Simulation summary

r2SCAN+U run on Mn6O11F (Amm2) finished: volume = 10 A^3/atom